Simulation summary

Crystal & Case & Theory & Remark & Result \\
\hline
grain-boundary Au in fcc Cu, S11 (113)[11̄0] symmetric tilt boundary & one segregated atom for every 0.85 nm² of boundary & r²SCAN & not checked against measurements & free surface segregation energy E_seg (bulk Cu substitutional reference, most stable site on either fracture surface, exothermic negative) -0.65 eV \\
Ag at the coincidence boundary between Cu (111) and W (110) & 1 solute per 1.11 nm², 10:8 surface unit cell match, twist angle 5.3°, W strain -0.3% and -2.3% & r²SCAN & not checked against measurements; an idealized interface, with no sites tried inside the W; the conductor would break within itself first & surface segregation energy of the solute at the W fracture surface relative to a substitutional site in bulk Cu (negative = favorable) -0.62 eV \\
Au at the Cu/β-Si₃N₄ coincidence phase boundary, (111) plane of Cu against (0001) plane of β-Si₃N₄ & one solute atom per 0.50 nm², with Si₃N₄ strained -0.3% and -0.3% to fit a 9:1 surface-cell match at 0° rotation & r²SCAN & not checked against measurements; an idealized interface, with no sites tried inside the Si3N4; the fracture surfaces are metastable; may not be fully relaxed; the conductor would break within itself first; includes a transfer of charge that parted faces wouldn't have & E_seg^FS, solute from a bulk substitutional site in Cu to the Si₃N₄ fracture surface (negative = binding) 0.66 eV \\
Ge at the coincidence interface of Cu(111) with N-terminated WC-type TaN(0001) & one solute atom per 0.66 nm², matched at 4:3 surface cells, rotated by 30°, TaN strained by -0.6% and -0.6% & r²SCAN & not checked against measurements; an idealized interface, with no sites tried inside the TaN; the fracture surfaces are metastable & surface segregation energy E_seg^surf relative to substitution in bulk Cu, solute on the Cu fracture surface (negative if bound) -0.82 eV \\
S at the coincidence boundary between Cu (111) and Mo (110) & 1 solute per 1.11 nm², 10:8 surface unit cell match, twist angle 5.3°, Mo strain 0.3% and -1.7% & r²SCAN & not checked against measurements; an idealized interface, with no sites tried inside the Mo; the conductor would break within itself first & surface segregation energy E_seg^surf relative to substitution in bulk Cu, solute on the Cu fracture surface (negative if bound) -2.22 eV \\
argon at the coincidence-lattice interface of copper (111) with the nitrogen-terminated (111) face of TiN & one solute atom per 0.66 nm², with TiN strained -2.4% and -2.4% to fit a 4:3 surface-cell match at 30° rotation & r²SCAN & not checked against measurements; an idealized interface, with no sites tried inside the TiN & E_seg^FS, solute from a bulk substitutional site in Cu to the TiN fracture surface (negative = binding) -6.02 eV \\